In2S5 (indium sulfide) in No. 12; r²SCAN+rVV10; shear modulus 18 GPa; Young's modulus of elasticity 47 GPa
HfTi5N6 (hafnium titanium nitride) in No. 12; DFT-r2SCAN; shear modulus 186 GPa; Young's modulus of elasticity 458 GPa
Ba6VO8 (barium vanadium oxide) in No. 225; DFT-r2SCAN; shear modulus 41 GPa; Young's modulus of elasticity 106 GPa
Pd2Sn in Pnma; DFT-r2SCAN; shear modulus 22 GPa; Young's modulus of elasticity 63 GPa
InCrTeO6 in No. 150; r²SCAN+U+rVV10; shear modulus 88 GPa; Young's modulus of elasticity 229 GPa
Ca4Al6O13 (calcium aluminum oxide) in No. 217; DFT-r2SCAN; shear modulus 36 GPa; Young's modulus of elasticity 96 GPa
La2NiGaSi2 in Imm2; DFT-r2SCAN; shear modulus 50 GPa; Young's modulus of elasticity 127 GPa
NiSe in R-3m; r²SCAN+rVV10; shear modulus 20 GPa; Young's modulus of elasticity 54 GPa
Bi2FeO6 (bismuth iron oxide) in No. 136; r²SCAN+U; shear modulus 64 GPa; Young's modulus of elasticity 169 GPa
α-MnMoO4-type CrVO4 in C2/m; r²SCAN+U+rVV10; shear modulus 62 GPa; Young's modulus of elasticity 166 GPa
Pd7Ge (palladium germanide) in No. 225; DFT-r2SCAN; shear modulus 40 GPa; Young's modulus of elasticity 112 GPa
ZrNiIr in P63/mmc; DFT-r2SCAN; shear modulus 71 GPa; Young's modulus of elasticity 193 GPa